* rutile-structured TiO₂ with 2 lanthanum substituted for titanium and 1 missing oxygen atom per 8 formula units, lowest arrangement found, (101) film clamped to the lattice of MoO2, space group P1, the ideal rutile cell's axes: DFT-PBEsol (remark: not checked against measurements; the rutile cell is probably only metastable; the rutile cell is partly reconstructed; for one orientation of the dopants; undoped rutile TiO2 comes out much too soft; includes local shifts around the defects) mean polar displacement of Ti along a 0.002 Å, mean polar displacement of Ti along b 0.001 Å, mean polar displacement of Ti along c 0.060 Å, ionic polarization from formal charges 10.0 μC/cm²
* rutile TiO2 with 2 Sc for Ti and 1 O vacancy in 8 formula units, lowest arrangement found, (001) film at 0% biaxial strain, space group Imm2, the ideal rutile cell's axes a ≤ b: DFT-PBEsol (remark: not checked against measurements; undoped rutile TiO2 comes out much too soft; includes local shifts around the defects) mean polar displacement of Ti along a 0.057 Å, mean polar displacement of Ti along b 0.057 Å, mean polar displacement of Ti along c 0.000 Å, ionic polarization from formal charges 8.0 μC/cm²
* anatase-phase TiO₂ with 2 Y substituted for Ti and 1 O atom removed in a cell of 16 formula units, lowest arrangement found, stress-free, space group P1, the ideal anatase cell's axes a ≤ b: DFT-PBEsol (remark: not checked against measurements; the anatase cell is probably only metastable; functionals disagree on whether it's polar; includes local shifts around the defects) mean polar displacement of Ti along a 0.008 Å, mean polar displacement of Ti along b 0.009 Å, mean polar displacement of Ti along c 0.011 Å
* CaTiO₃ perovskite with 1 Ca on Ti sites and 1 oxygen vacancy per 8 f.u., lowest arrangement found, stress-free, space group P1, pseudocubic axes a ≤ b ≤ c: DFT-PBEsol (remark: not checked against measurements; includes local shifts around the defects) mean polar displacement of Ti along a 0.000 Å, mean polar displacement of Ti along b 0.067 Å, mean polar displacement of Ti along c 0.027 Å
* rutile TiO2 with 2 Sc for Ti and 1 O vacancy in 8 formula units, lowest arrangement found, (110) film clamped to the lattice of RuO2, space group Imm2, the ideal rutile cell's axes a ≤ b: DFT (LDA) (remark: not checked against measurements; for one orientation of the dopants; undoped rutile TiO2 comes out much too soft; includes local shifts around the defects) mean polar displacement of Ti along a 0.068 Å, mean polar displacement of Ti along b 0.068 Å, mean polar displacement of Ti along c 0.000 Å, ionic polarization from formal charges 11.1 μC/cm²
* TiO₂ in the rutile structure with Ti partially replaced by Sc and Ta (1 and 1, respectively, in 8 formula units), lowest arrangement found, stress-free, space group Cm, the ideal rutile cell's axes a ≤ b: DFT (LDA) (remark: not checked against measurements; functionals give different space groups; undoped rutile TiO2 comes out much too soft; includes local shifts around the defects) mean polar displacement of Ti along a 0.011 Å, mean polar displacement of Ti along b 0.011 Å, mean polar displacement of Ti along c 0.013 Å
* Ba-alloyed SrTiO₃ perovskite with 5 Ba on the Sr sublattice per 8 formula units, one quasi-random cell, stress-free, space group Cm, pseudocubic axes a ≤ b ≤ c: DFT (LDA) (remark: not checked against measurements; omits the quantum motion that keeps real SrTiO3 non-polar; includes local shifts around the defects) mean polar displacement of Ti along a 0.051 Å, mean polar displacement of Ti along b 0.059 Å, mean polar displacement of Ti along c 0.059 Å
* rutile TiO₂ with 1 Ti replaced by Dy and 1 O by F in a supercell of 8 formula units, lowest arrangement found, stress-free, space group Cm, the ideal rutile cell's axes a ≤ b: DFT (LDA) (remark: not checked against measurements; its symmetry isn't settled; undoped rutile TiO2 comes out much too soft; includes local shifts around the defects) mean polar displacement of Ti along a 0.042 Å, mean polar displacement of Ti along b 0.042 Å, mean polar displacement of Ti along c 0.005 Å